With DFT-r2SCAN, we obtain for Pd₄Fe in I4/m, No. 87 (up-up-down magnetic order) a net magnetic moment μ of 0.31 Bohr magnetons per atom.
Calculations on Mn₂TiSe₆ in P3̄m1, No. 164 with mBEEF yield a net magnetic moment μ of 0.67 Bohr magnetons per atom.